Simulation summary

clean amorphous InGaZnO<sub>4</sub> surface, surface Zn atom (bonded to 3 O, and to F of the adsorbate; 1.5 Å below the adsorbate-free surface's top heavy atom) beside reacted HF (split into F (on In and Zn) and H (on O)), coverage 0.86 per nm²; HSE06 ΔSCF on r²SCAN+rVV10 geometries (remark: its lab check passed, but had no case like this; one small patch, and a learned potential made the glass; its calibration, in a metal, may not carry over; other products may be lower); binding energy E<sub>b</sub> of the zinc 2p3/2 level with respect to the vacuum level of the surface without adsorbates (calibrated to one measured line) 1028.11 eV